Calculated properties

When MgInSi [P2<sub>1</sub>/c] is calculated with r²SCAN, the density is 4.17 g/cm³, the energy above competing phases is 64 meV/atom, the cohesive energy is 2.97 eV/atom and the states at Fermi level is 0.28 per eV per atom.
We ran r²SCAN+rVV10 on Al2Se3 [P2/m] and found that its density is 3.39 g/cm³ and its cohesive energy is 4.05 eV/atom. Experimentally, Al2Se3 (defect wurtzite, P63mc) has a density of 3.91 g/cm³. Experimentally, Al2Se3 (phase not stated) has a cohesive energy of 3.93 eV per atom (heats of formation).
We ran r²SCAN on Y3O4 [C2/c] and found that its density is 4.88 g/cm³, its energy above competing phases is 59 meV/atom and its cohesive energy is 7.02 eV/atom.
We ran r²SCAN on CrGa4Ge [I4/mcm] and found that its density is 6.42 g/cm³, its energy above competing phases is 152 meV/atom, its cohesive energy is 3.06 eV/atom and its states at Fermi level is 0.50 per eV per atom.
When MgMoCo [Pnma] is calculated with r²SCAN, the density is 6.50 g/cm³, the energy above competing phases is 218 meV/atom, the cohesive energy is 3.80 eV/atom and the states at Fermi level is 0.53 per eV per atom.
When CuGaO3 [C2/m] is calculated with r²SCAN, the density is 5.61 g/cm³, the energy above competing phases is 107 meV/atom and the cohesive energy is 4.30 eV/atom.
We ran r²SCAN+rVV10 on Cu<sub>2</sub>Ga<sub>2</sub>TaSe<sub>5</sub> [P1] and found that its density is 6.62 g/cm³, its energy above competing phases is 106 meV/atom, its cohesive energy is 4.15 eV/atom and its states at Fermi level is 0.11 per eV per atom.
We ran r²SCAN on Sr<sub>2</sub>SnWO<sub>6</sub> [R-3] and found that its density is 6.79 g/cm³, its energy above competing phases is 53 meV/atom, its cohesive energy is 5.81 eV/atom and its states at Fermi level is 0.01 per eV per atom.
We ran r²SCAN+rVV10 on SnC [R-3] and found that its density is 5.75 g/cm³, its energy above competing phases is 71 meV/atom, its cohesive energy is 5.52 eV/atom and its states at Fermi level is 0.27 per eV per atom.
When In5C10F8 [P-1] (no spin) is calculated with r²SCAN+rVV10, the density is 4.41 g/cm³, the cohesive energy is 5.53 eV/atom and the states at Fermi level is 0.001 per eV per atom.
When CuFe<sub>5</sub>N<sub>4</sub> [P-4m2] is calculated with r²SCAN, the density is 5.97 g/cm³, the energy above competing phases is 134 meV/atom, the cohesive energy is 4.63 eV/atom and the states at Fermi level is 0.33 per eV per atom.
When SnGeO [C2/m] is calculated with r²SCAN+rVV10, the density is 6.07 g/cm³, the energy above competing phases is 80 meV/atom, the cohesive energy is 4.36 eV/atom and the states at Fermi level is 0.04 per eV per atom.
We ran r²SCAN on Cu4GeO4 [P42/n] and found that its density is 5.99 g/cm³, its energy above competing phases is 90 meV/atom and its cohesive energy is 4.28 eV/atom.
We ran r²SCAN+rVV10 on InAlSnO<sub>5</sub> [Pbam] and found that its density is 6.32 g/cm³, its energy above competing phases is 187 meV/atom and its cohesive energy is 5.21 eV/atom.
When CrMo<sub>5</sub>Te<sub>6</sub> [Pm] is calculated with r²SCAN+rVV10, the density is 6.64 g/cm³ and the cohesive energy is 4.27 eV/atom.
We ran r²SCAN on Zr<sub>2</sub>Mo<sub>2</sub>Si [C2/m] and found that its density is 7.53 g/cm³, its energy above competing phases is 144 meV/atom, its cohesive energy is 5.84 eV/atom and its states at Fermi level is 0.65 per eV per atom.
We ran r²SCAN on Sr<sub>4</sub>ZnN<sub>3</sub> [C2/m] (no spin) and found that its density is 4.17 g/cm³, its cohesive energy is 3.57 eV/atom and its states at Fermi level is 0.12 per eV per atom.
When Mg5Se3S2 [Cmc21] is calculated with r²SCAN, the density is 2.83 g/cm³, the energy above competing phases is 14 meV/atom and the cohesive energy is 3.75 eV/atom.
When W<sub>2</sub>FePd [Pmm2] is calculated with r²SCAN, the density is 15.14 g/cm³, the energy above competing phases is 327 meV/atom, the cohesive energy is 5.91 eV/atom and the states at Fermi level is 0.53 per eV per atom.
When AuCAs [P-3] is calculated with r²SCAN+rVV10, the density is 9.05 g/cm³, the energy above competing phases is 100 meV/atom, the cohesive energy is 4.77 eV/atom and the states at Fermi level is 0.22 per eV per atom.
When NiAlGe<sub>2</sub> [P4/nmm] (no spin) is calculated with r²SCAN, the density is 6.01 g/cm³, the cohesive energy is 4.20 eV/atom and the states at Fermi level is 0.275 per eV per atom.
We ran r²SCAN+rVV10 on RhVS<sub>3</sub> [P2<sub>1</sub>/c] and found that its density is 5.19 g/cm³, its energy above competing phases is 54 meV/atom and its cohesive energy is 4.89 eV/atom.
We ran r²SCAN on Zr<sub>2</sub>Cr<sub>3</sub>Si<sub>5</sub> [C2/c] (no spin) and found that its density is 5.57 g/cm³, its cohesive energy is 4.93 eV/atom and its states at Fermi level is 0.756 per eV per atom.
We ran r²SCAN+U on MnFeF<sub>6</sub> [P-3] and found that its density is 3.11 g/cm³ and its energy above competing phases is 18 meV/atom.
We ran r²SCAN on GaTi2SiN5 [P2/c] and found that its density is 4.70 g/cm³, its energy above competing phases is 107 meV/atom, its cohesive energy is 5.79 eV/atom and its states at Fermi level is 0.05 per eV per atom.
We ran r²SCAN+rVV10 on Mn<sub>3</sub>SiSe<sub>5</sub> [Pmn2<sub>1</sub>] and found that its density is 4.95 g/cm³, its energy above competing phases is 31 meV/atom and its cohesive energy is 3.95 eV/atom.
When Nb<sub>5</sub>N<sub>4</sub> [I4/mmm] is calculated with r²SCAN, the density is 7.91 g/cm³, the energy above competing phases is 145 meV/atom, the cohesive energy is 6.80 eV/atom and the states at Fermi level is 0.48 per eV per atom.
We ran r²SCAN+U on NiTiSiO<sub>5</sub> [P-1] and found that its density is 4.26 g/cm³ and its energy above competing phases is 38 meV/atom.
When Na2NiN [P-3m1] is calculated with r²SCAN, the density is 3.20 g/cm³, the energy above competing phases is 19 meV/atom, the cohesive energy is 3.06 eV/atom and the states at Fermi level is 0.26 per eV per atom.
We ran r²SCAN+rVV10 on CuAl<sub>2</sub>Sn<sub>2</sub>P<sub>5</sub> [P-4] and found that its density is 3.93 g/cm³, its energy above competing phases is 6 meV/atom and its cohesive energy is 3.99 eV/atom.
When ZnInSnSb3 [P3m1] is calculated with r²SCAN, the density is 5.58 g/cm³, the energy above competing phases is 60 meV/atom, the cohesive energy is 2.56 eV/atom and the states at Fermi level is 0.11 per eV per atom.
When Hg2TeSe [Cmmm] is calculated with r²SCAN+rVV10, the density is 7.54 g/cm³, the energy above competing phases is 67 meV/atom, the cohesive energy is 1.81 eV/atom and the states at Fermi level is 0.01 per eV per atom.